DFT-r2SCAN predicts that a neutral arsenic vacancy (site 2 of 5) in In6PAs5 (P3m1, no. 156) (supercell of 36 atoms) (remark: doubtful) has a total spin moment m_s of the cell of 0.993 Bohr magnetons.
PBEsol+D3 predicts that carbon replacing arsenic in Ga2AlP2As (P3m1, no. 156) (1 of 4 replaced) (remark: doubtful) has a total spin moment m_s of the cell of 0.000 Bohr magnetons and a max. atomic spin moment m_s of 0.000 Bohr magnetons.
SCAN predicts that a neutral germanium vacancy in argutite (GeO2) (biaxial ε_∥ = -2% on (001), 24 atoms/cell) has a total spin moment m_s of the cell of 4 Bohr magnetons and a max. atomic spin moment m_s of 0.528 Bohr magnetons.
PW91 predicts that a neutral silicon vacancy (site 1 of 3) in open-framework Si (Si24) (supercell of 36 atoms) (remark: doubtful) has a total spin moment m_s of the cell of 0.475 Bohr magnetons and a max. atomic spin moment m_s of 0.171 Bohr magnetons.
DFT (LDA) predicts that silicon replacing aluminum (site 2 of 2) in Ga6Al2TeSe7 (P3m1, no. 156) (dopant: Si, 16.7%) (remark: doubtful) has a total spin moment m_s of the cell of 0.343 Bohr magnetons and a max. atomic spin moment m_s of 0.078 Bohr magnetons.
PW91 predicts that molybdenum replacing niobium in CuNbO3 (R-3c, no. 167) (1 of 8 replaced) (remark: doubtful) has a total spin moment m_s of the cell of 0.327 Bohr magnetons and a max. atomic spin moment m_s of 0.169 Bohr magnetons.
r2SCAN+D3(BJ) gives a neutral hafnium vacancy in HfSiO4 (I41/amd, no. 141) (supercell of 36 atoms) a total spin moment m_s of the cell of 4 Bohr magnetons and a max. atomic spin moment m_s of 0.420 Bohr magnetons.
mBJ predicts that silicon replacing phosphorus (site 5 of 5) in LiP5 (Pna21, no. 33) (1 of 20 replaced) has a total spin moment m_s of the cell of 1 Bohr magnetons and a max. atomic spin moment m_s of 0.222 Bohr magnetons.